MgCuO₂ [Cmme], ε_[010] = +1.5%, uniaxial by rev-vdW-DF2 -> N(E) within ~0.2 eV of E_F 0.254 states/eV per atom
Mo6RhCu [Pm-3] by DFT-PBEsol -> N(E) within ~0.2 eV of E_F 1.099 states/eV per atom, G_Hill 93.96 GPa, Hill-averaged Young's modulus 252.5 GPa, elastic tensor component C11 488.0 GPa, elastic tensor component C12 160.5 GPa, elastic tensor component C44 63.64 GPa